Simulation summary

Experimentally, ZnS (P63mc) has a = 3.814, c = 6.257 Å (wurtzite) and a density of 4.09 g/cm³ (wurtzite 2H, X-ray density). hybrid DFT (HSE06) predicts that 2H-zinc(II) sulfide has an a-axis length of 3.830 Å, a c of 6.276 Å, a ρ_calc of 4.058 g/cm^3, a ⟨dNN⟩ of 2.347 Å and a mean S–neighbor distance (4 nearest neighbors) of 2.348 Å.
hybrid DFT (HSE06) predicts that gold-site silver (Ag_Au) in TmNi4Au [F-43m] (1 in every 4 substituted) (remark: doubtful: it includes the strain energy of another functional's geometry) has a substitution energy of -8.10 eV.
DFT (PBEsol) predicts that a neutral N vacancy (site 1 of 2) in Ti8CN4 [R-3m] (26-atom cell) has a D(E) averaged from about 0.4 eV below to about 0.4 eV above EF of 0.641 states/eV per atom.
DFT (PBEsol) predicts that Sn2GeTe3Se [Cm] has a K0 of 35 GPa.